DFT results

trigonal Ba7V2Al11 (P-3m1) | DFT-PBE | magnetization M 0.00 μB per atom